First-principles data

GGA-PBE predicts that GdRhBe (space group Pnma) has a density ρ of 8.64 g/cm³, an energy relative to competing phases of 40 meV/atom, an E_coh of 4.93 eV/atom and a density of states at the Fermi energy of 0.56 per eV per atom. r²SCAN gives trigonal CsBa2InPa2O9 (space group P-3m1, no. 164) a net spin moment of 0.00 μ_B/atom.